Calculated properties

| formula | space group | case | functional | mean atomic volume [A^3/atom] |
|---|---|---|---|---|
| NaAg2TaTe4 | P-42m | - | r2SCAN+rVV10 | 37.6 |
| D022 VAl3 | I4/mmm | - | GGA-PBE | 14.8 |
| orthorhombic Sr4Cr3O7 | Immm | - | r²SCAN | 14.1 |
| orthorhombic Rb2FeTiO4 | C222_1 | - | r2SCAN+U | 17.8 |
| CaMgP2Se6 | P-31c | - | HSEsol | 25.6 |
| UNiSi3 | Cmmm | - | r²SCAN | 16.4 |
| orthorhombic GaRhI6 | Fdd2 | - | r²SCAN | 35.6 |
| monoclinic Rb2Fe2O5 | C2/m | - | r2SCAN+U | 15.0 |
| CsRb4AuAs2 | R-3m | - | r2SCAN+rVV10 | 35.4 |
| RbCaHfF7 | Cmcm | - | HSE | 16.6 |
| rhombohedral YWN3 | R3c | - | r²SCAN | 12.2 |
| orthorhombic YGaGeO5 | Pbam | spin polarization neglected | r²SCAN | 10.9 |
| CdZn4 | P-3m1 | - | r²SCAN | 16.4 |
| tetragonal Th2Pd2Sn | P4/mbm | - | GGA-PBEsol | 23.2 |
| tetragonal LiWF5 | P4/n | - | r²SCAN | 13.6 |
| Ta3Ni4IrPt2 | C2/m | - | r²SCAN | 13.9 |